At the PBEsol level, the (11-20) facet of rhombohedral Ga5PAs4 (space group R3m, rhombohedral) (d_slab = 6.0 Å) shows an EA of 4.90 eV.
According to PBEsol, GaAlNP (space group P3m1) has a V/N of 15.0 Å³ per atom.
At the LDA level, a 2D sheet of monoclinic MoReS2Se2 (space group Cm, monoclinic) (N = 2 layers) shows a density of states within about 0.2 eV of the Fermi energy of 0.444 states/eV per atom.
At the PBEsol level, Y substituting for Zr (site 1 of 2) in a sheet of HfZr2TaS8 (1 in 4) shows a ΔE_sub of -0.43 eV.
At the B3LYP level, K4SrSe2F2 (space group P4/mmm) shows a calculated largest gap near E_F of 2.393 eV and a calculated energy gap between occupied and unoccupied states of 2.393 eV.
According to PBEsol, the (001) facet of beta-FeP4 (space group C2/c, monoclinic) (d_slab = 13.7 Å) (remark: doubtful) has a work function Φ of 5.13 eV.
According to r2SCAN, the point defect Se_S (5-fold site) in tetragonal Ba2CuHgS4 (space group P4/mmm, tetragonal) (1 of 16 replaced) (remark: doubtful) has a density of states within about 0.4 eV of the Fermi energy of 0.115 states/eV per atom.
At the PBE level, the (001) surface of bcc Fe (space group Im-3m) (5.7 Å film) shows a specific surface energy of 2.59 J/m². Experimentally, Fe (Im-3m) has a mean surface energy of 1.95 J/m² (in ultra high vacuum or helium).